DFT results

ωB97M-V/SMD//B3LYP-D4 run on first intermediate in the aqueous cleavage of the Si-Ge bond of Si(SiH3)2(OH)-GeH3 (a cluster model of SiGe) by F⁻, 3 further explicit waters, etchant at 1 mol/L, associative path; at this point: adduct finished: Wiberg bond order between the central Si and the leaving Ge = 0.70, IAO charge on the central Si atom = 0.83 e, partial charge on the leaving germanium from intrinsic atomic orbital analysis = -0.03 e, Wiberg bond index of the newly formed Si–F bond = 0.38
ωB97M-V/SMD//B3LYP-D4 run on the first intermediate in the aqueous cleavage of the Si-Ge bond of SiH2(GeH3)-GeH3 (a cluster model of SiGe) by OH⁻ with N(CH3)4⁺, 3 further explicit waters, etchant at 1 mol/L, its parts already together, associative path; at this point: adduct finished: Wiberg bond order between the central Si and the leaving Ge = 0.51, IAO charge on the central Si atom = 0.69 e, partial charge on the leaving germanium from intrinsic atomic orbital analysis = -0.17 e, Wiberg bond index of the newly formed Si–O bond = 0.49